C$_{12}$H$_{14}$Cl$_4$N$_4$O$_2$Pt (space group P-1) was studied in HSE06+D3(BJ), where its calculated minimum vertical band gap equals 2.757 eV.